{"compound": "ZrS2Cl2", "space_group": "P-1", "system": "(001) surface", "method": "r²SCAN+rVV10", "depth of the valence band maximum below the vacuum level in semilocal DFT [eV]": 6.36, "semilocal EA [eV]": 4.66}
{"compound": "(010) orthorhombic ReO3Br surface", "space_group": "Pmn2_1", "method": "r²SCAN+rVV10", "depth of the valence band maximum below the vacuum level in semilocal DFT [eV]": 7.79, "semilocal EA [eV]": 6.44}
{"compound": "(112) tetragonal Bi2MgTiO6 surface", "space_group": "I4mm", "method": "r²SCAN+rVV10", "depth of the valence band maximum below the vacuum level in semilocal DFT [eV]": 5.90, "semilocal EA [eV]": 4.00}
{"compound": "(001) tetragonal Ra3In2O5I2 surface", "space_group": "I4/mmm", "method": "r²SCAN+rVV10", "depth of the valence band maximum below the vacuum level in semilocal DFT [eV]": 6.73, "semilocal EA [eV]": 5.22}
{"compound": "(100) tetragonal BeGa2Se4 surface", "space_group": "I-4", "method": "r²SCAN+rVV10", "depth of the valence band maximum below the vacuum level in semilocal DFT [eV]": 6.51, "semilocal EA [eV]": 4.10}
{"compound": "GaSbO4", "space_group": "Cmmm", "system": "(010) surface", "method": "r²SCAN+rVV10", "depth of the valence band maximum below the vacuum level in semilocal DFT [eV]": 8.22, "semilocal EA [eV]": 6.67}
{"compound": "(11-20) rhombohedral CuAlS2 surface", "space_group": "R3m", "method": "r²SCAN+rVV10", "depth of the valence band maximum below the vacuum level in semilocal DFT [eV]": 4.60, "semilocal EA [eV]": 4.27}
{"compound": "PbP2O7", "space_group": "P21", "system": "(001) surface", "method": "r²SCAN+rVV10", "depth of the valence band maximum below the vacuum level in semilocal DFT [eV]": 10.23, "semilocal EA [eV]": 7.56}
{"compound": "(010) orthorhombic Pb2Ti7SnO20 surface", "space_group": "Cmm2", "method": "r²SCAN+rVV10", "depth of the valence band maximum below the vacuum level in semilocal DFT [eV]": 7.45, "semilocal EA [eV]": 5.89}
{"compound": "(100) tetragonal PbTiO3 surface", "space_group": "P4mm", "method": "r²SCAN+rVV10", "depth of the valence band maximum below the vacuum level in semilocal DFT [eV]": 5.38, "semilocal EA [eV]": 3.34, "experiment": "PbTiO3 (P4mm): ionisation energy = 6.9 eV (valence band maximum relative to vacuum)"}
{"compound": "GeSi9C10", "space_group": "Cm", "system": "(100) surface", "method": "r2SCAN meta-GGA", "depth of the valence band maximum below the vacuum level in semilocal DFT [eV]": 5.62, "semilocal EA [eV]": 3.01}
{"compound": "(110) orthorhombic GaTi4VO12 surface", "space_group": "Cmm2", "method": "r²SCAN+rVV10", "depth of the valence band maximum below the vacuum level in semilocal DFT [eV]": 7.83, "semilocal EA [eV]": 6.36}
{"compound": "(001) orthorhombic TlBeAsS3 surface", "space_group": "Cmce", "method": "r²SCAN+rVV10", "depth of the valence band maximum below the vacuum level in semilocal DFT [eV]": 4.89, "semilocal EA [eV]": 3.14}
{"compound": "(001) tetragonal Be2SiAs2I2 surface", "space_group": "P-4m2", "method": "r²SCAN+rVV10", "depth of the valence band maximum below the vacuum level in semilocal DFT [eV]": 5.38, "semilocal EA [eV]": 4.07}
{"compound": "LuInI4", "space_group": "P2/c", "system": "(100) surface", "method": "r2SCAN meta-GGA", "depth of the valence band maximum below the vacuum level in semilocal DFT [eV]": 5.80, "semilocal EA [eV]": 3.00}
{"compound": "orthorhombic SbO(AsO4)", "space_group": "P2_12_12_1", "system": "(010)-oriented surface", "method": "r²SCAN+rVV10", "depth of the valence band maximum below the vacuum level in semilocal DFT [eV]": 9.79, "semilocal EA [eV]": 6.88}
{"compound": "TlAlF6", "space_group": "R-3", "system": "(01-12) surface", "method": "r²SCAN+rVV10", "depth of the valence band maximum below the vacuum level in semilocal DFT [eV]": 10.75, "semilocal EA [eV]": 6.81}
{"compound": "(100) orthorhombic PbAl2O4 surface", "space_group": "Ama2", "system": "against: CdTe", "method": "r²SCAN+rVV10", "depth of the valence band maximum below the vacuum level in semilocal DFT [eV]": 6.29, "semilocal EA [eV]": 2.20}
{"compound": "(010) olivine-type LiInGeO4 surface", "method": "r²SCAN+rVV10", "depth of the valence band maximum below the vacuum level in semilocal DFT [eV]": 7.38, "semilocal EA [eV]": 4.21}
{"compound": "(001) monoclinic Tl(BF4)F2 surface", "space_group": "P2_1", "method": "r²SCAN+rVV10", "depth of the valence band maximum below the vacuum level in semilocal DFT [eV]": 11.27, "semilocal EA [eV]": 8.60}
{"compound": "(100) defect chalcopyrite ZnGa2Se4 surface", "method": "r²SCAN+rVV10", "depth of the valence band maximum below the vacuum level in semilocal DFT [eV]": 6.64, "semilocal EA [eV]": 4.58}
{"compound": "(0001) hexagonal WN2 surface", "space_group": "P-6m2", "method": "r²SCAN+rVV10", "depth of the valence band maximum below the vacuum level in semilocal DFT [eV]": 6.66, "semilocal EA [eV]": 5.41}
{"compound": "(0001) trigonal HgCl2 surface", "space_group": "P-3m1", "method": "r²SCAN+rVV10", "depth of the valence band maximum below the vacuum level in semilocal DFT [eV]": 7.93, "semilocal EA [eV]": 5.45}
{"compound": "MgSiI4", "space_group": "P2/c", "system": "(100) surface", "method": "r²SCAN+rVV10", "depth of the valence band maximum below the vacuum level in semilocal DFT [eV]": 5.51, "semilocal EA [eV]": 3.12}
{"compound": "(001) tetragonal YOBr surface", "space_group": "P4/nmm", "method": "r²SCAN+rVV10", "depth of the valence band maximum below the vacuum level in semilocal DFT [eV]": 7.38, "semilocal EA [eV]": 2.48}
{"compound": "PbSb2O6", "space_group": "P-31m", "system": "(0001) surface", "method": "r²SCAN+rVV10", "depth of the valence band maximum below the vacuum level in semilocal DFT [eV]": 5.67, "semilocal EA [eV]": 3.02}
{"compound": "(001) perovskite CdSnO3 surface", "method": "r²SCAN+rVV10", "depth of the valence band maximum below the vacuum level in semilocal DFT [eV]": 6.44, "semilocal EA [eV]": 4.79}
{"compound": "(001) tetragonal CdAl2Te4 surface", "space_group": "I-42m", "method": "r²SCAN+rVV10", "depth of the valence band maximum below the vacuum level in semilocal DFT [eV]": 5.05, "semilocal EA [eV]": 3.16}
{"compound": "ZnSbO2Cl", "space_group": "Cmcm", "system": "(010) surface", "method": "r²SCAN+rVV10", "depth of the valence band maximum below the vacuum level in semilocal DFT [eV]": 8.00, "semilocal EA [eV]": 5.24}
{"compound": "(100) cubic Tl3PaS4 surface", "space_group": "I-43m", "method": "r²SCAN+rVV10", "depth of the valence band maximum below the vacuum level in semilocal DFT [eV]": 5.91, "semilocal EA [eV]": 4.95}
{"compound": "(11-20) ilmenite ZnSnO3 surface", "method": "r²SCAN+rVV10", "depth of the valence band maximum below the vacuum level in semilocal DFT [eV]": 8.08, "semilocal EA [eV]": 5.88}
{"compound": "ZnTiF6", "space_group": "R-3", "system": "(01-12) surface", "method": "r²SCAN+rVV10", "depth of the valence band maximum below the vacuum level in semilocal DFT [eV]": 9.93, "semilocal EA [eV]": 5.38}